Co2CsS2 in I4/mmm, No. 139 by PBE → magnetic moment per atom 0.36 μ_B/atom